DFT results

Calculations on NbScZr$_3$ (P$\bar{1}$, no. 2) with DFT-r2SCAN yield a real part of the dielectric constant at a wavelength of 633 nm of -3.3 and an ε$_2$ at 633 nm of 23.